First-principles data

SiN:H (amorphous, H content 20 at.%, model Si44N62H26), reaction Si-N + H2O → Si-OH + H-N of one molecule with one Si-N bond, for one 1.74 Å bond chosen for a low-energy transition state, attacked Si bonded to 4 N, leaving N bonded to 1 H and 2 Si at 115° and 124° to that bond
functional: PBE0-D3(BJ) on r2SCAN+rVV10 geometries
remark: the glass is a bond-switching model
computed zone-centre energy gap of the cell prior to the molecule's arrival: 6.19 eV
computed Γ–Γ gap of the periodic cell at the reactant-complex geometry: 5.90 eV

amorphous Ta2O5, reaction Ta-O + H2 → Ta-H + H-O of one molecule with one Ta-O bond, at one 1.98 Å bond picked for a low transition state and for a low product, with the attacked Ta bonded to 5 O, and the leaving O to 2 Ta at an angle of 105° to the bond
functional: PBE0-D3(BJ) on r2SCAN+rVV10 geometries
remark: a learned potential made the glass; reducing the cations instead may be far more favourable; the attacked bond doesn't fully break
computed HOMO–LUMO gap of the transition-state cell at Γ: 4.86 eV
computed Γ–Γ gap of the periodic cell in the product configuration: 5.45 eV

amorphous phase of Si2N2O, reaction Si-N + H2O → Si-OH + H-N of one molecule with one Si-N bond, for one 1.79 Å Si–N bond chosen for its low-energy transition state, attacked Si coordinated by 4 N, leaving N by 3 Si, Si–N–Si angles 93° and 156° to that bond
functional: PBE0-D3(BJ) on r2SCAN+rVV10 geometries
remark: a learned potential made the glass
computed zone-centre energy gap of the cell prior to the molecule's arrival: 5.38 eV
computed Γ–Γ gap of the periodic cell at the reactant-complex geometry: 5.46 eV
computed HOMO–LUMO gap of the transition-state cell at Γ: 5.46 eV
computed Γ–Γ gap of the periodic cell in the product configuration: 5.47 eV

amorphous SiO_x network with stoichiometry x = 1.5 (represented by Si44O66), reaction Si-Si + HF → Si-F + H-Si of one molecule with one Si-Si bond, one typical bond, r = 2.32 Å, attacked Si with CN_O = 3 and CN_Si = 1, leaving Si with CN_O = 2 and CN_Si = 2, leaving-atom angles to the bond 97°/109°/130°
functional: PBE0-D3(BJ) on r2SCAN+rVV10 geometries
remark: the glass is a bond-switching model
computed zone-centre energy gap of the cell prior to the molecule's arrival: 5.01 eV
computed Γ–Γ gap of the periodic cell at the reactant-complex geometry: 4.95 eV
computed Γ–Γ gap of the periodic cell in the product configuration: 5.10 eV

non-crystalline SiBCN with 8 atom % H (represented by Si28B24N54C8H10), reaction Si-N + HF → Si-F + H-N of one molecule with one Si-N bond, single site selected for low E_TS, d(Si–N) = 1.86 Å, attacked Si bonded to 3 N + 1 C, leaving N to 3 Si, ∠Si–N–Si = 107° and 119° from this bond
functional: PBE0-D3(BJ) on r2SCAN+rVV10 geometries
remark: the glass is a bond-switching model; this glass's gap and easiest reactions may be those of defects
computed zone-centre energy gap of the cell prior to the molecule's arrival: 4.30 eV
computed Γ–Γ gap of the periodic cell at the reactant-complex geometry: 4.35 eV

amorphous phase of Zr2Al2O7, reaction Al-O + H2O → Al-OH + H-O of one molecule with one Al-O bond, attack on Al with 5 O ligands, at one bond of length 1.81 Å selected for a low TS, leaving O attached to 1 Al and 2 Zr at 101° and 125° relative to the bond
functional: PBE0-D3(BJ) on r2SCAN+rVV10 geometries
remark: a learned potential made the glass
computed zone-centre energy gap of the cell prior to the molecule's arrival: 5.81 eV
computed Γ–Γ gap of the periodic cell at the reactant-complex geometry: 5.77 eV

amorphous phase of HfAl2O5, reaction Al-O + HF → Al-F + H-O of one molecule with one Al-O bond, for one 1.8 Å Al–O bond chosen for its low-energy transition state, attacked Al coordinated by 4 O, leaving O by 3 Al, Al–O–Al angles 120° and 131° to that bond
functional: PBE0-D3(BJ) on r2SCAN+rVV10 geometries
remark: a learned potential made the glass
computed zone-centre energy gap of the cell prior to the molecule's arrival: 6.58 eV

amorphous phase of Zn2SiO4, reaction Si-O + HF → Si-F + H-O of one molecule with one Si-O bond, at one 1.6 Å bond of the attacked SiO4 unit, selected for low transition-state energy, the leaving O bridging 1 Si and 1 Zn at an angle of 109°
functional: r2SCAN+rVV10
remark: a learned potential made the glass; the molecule is no longer intact at the start
computed Γ–Γ gap of the periodic cell at the reactant-complex geometry: 2.81 eV